First-principles data

* P (I4/mmm, #139): optB86b-vdW crystallographic density Dx 3.32 g/cm^3, decomposition energy (negative if stable) 195 meV/atom, density of states at the Fermi level 0.47 per eV per atom [measured: P (P4 molecular solid): density = 1.82 g/cm³ (298 K)]
* FeO₄Os (P2/c, #13): r²SCAN crystallographic density Dx 8.24 g/cm^3, cohesive energy per atom 5.38 eV per atom, density of states at the Fermi level 0.03 per eV per atom
* Li3AgGe (P-6m2): r2SCAN+rVV10 crystallographic density Dx 4.25 g/cm^3, cohesive energy per atom 2.68 eV per atom, density of states at the Fermi level 0.322 per eV per atom
* double perovskite La₂NaO₆Ru: r2SCAN+rVV10 crystallographic density Dx 6.29 g/cm^3, decomposition energy (negative if stable) -41 meV/atom, cohesive energy per atom 6.03 eV per atom
* Mn₄S₅Zn (P3m1, #156): r2SCAN+rVV10 crystallographic density Dx 3.57 g/cm^3, decomposition energy (negative if stable) 9 meV/atom, cohesive energy per atom 4.16 eV per atom
* Cs₂F₆GaLi (P3̄m1, #164): PBE crystallographic density Dx 4.16 g/cm^3, decomposition energy (negative if stable) -23 meV/atom, cohesive energy per atom 4.08 eV per atom
* Ge3N4 (P-43m): r²SCAN crystallographic density Dx 5.57 g/cm^3, decomposition energy (negative if stable) 184 meV/atom, cohesive energy per atom 4.38 eV per atom [measured: Ge3N4 (rhombohedral, R-3): density = 5.25 g/cm³ (pycnometry)]
* alpha-Cr₂O₃: r2SCAN+U crystallographic density Dx 5.20 g/cm^3, decomposition energy (negative if stable) -171 meV/atom [measured: density = 5.215 g/cm³ (Fe2O3 type)]
* CoCsO₂ (F4̄3m, #216): r2SCAN+U crystallographic density Dx 4.90 g/cm^3, decomposition energy (negative if stable) 74 meV/atom
* Nb₉Os₃Ru₄ (Pm3̄m, #221): PBE crystallographic density Dx 11.55 g/cm^3, cohesive energy per atom 7.39 eV per atom, density of states at the Fermi level 0.98 per eV per atom
* CN₂OTh (C2/m, #12): r²SCAN crystallographic density Dx 7.29 g/cm^3, decomposition energy (negative if stable) 72 meV/atom, cohesive energy per atom 6.88 eV per atom
* AlFe₂Mn₂ (I4/mmm, #139): r²SCAN crystallographic density Dx 6.37 g/cm^3, decomposition energy (negative if stable) 93 meV/atom, cohesive energy per atom 3.93 eV per atom, density of states at the Fermi level 0.78 per eV per atom
* Li₅P₃Zn₂ (P3m1, #156): LAK crystallographic density Dx 2.89 g/cm^3
* Pb(AsF6)F2 (C2/m): r2SCAN+rVV10 crystallographic density Dx 4.87 g/cm^3, decomposition energy (negative if stable) 26 meV/atom, cohesive energy per atom 3.62 eV per atom
* FeO₄P (C222, #21): r²SCAN crystallographic density Dx 1.67 g/cm^3 [measured: FeO4P (α, trigonal, P3121): density = 3.02 g/cm³]
* rucklidgeite (PbBi2Te4) (R-3m): r2SCAN+rVV10 crystallographic density Dx 7.78 g/cm^3, decomposition energy (negative if stable) -2 meV/atom, cohesive energy per atom 2.94 eV per atom [measured: density = 7.92 g/cm³ (trigonal)]